Task: estimate the rev-vdW-DF2 result for Al(Me-amd)Cl2 adsorbed on Al/Cu-terminated θ-CuAl2(101) (Me-amd: N,N'-dimethylacetamidinate) (remark: some starts fell apart, so it may be short-lived).
Answer: r(Al–N) within the adsorbate 1.93 Å and r_max(Al–Cl), adsorbate-internal bonds 2.31 Å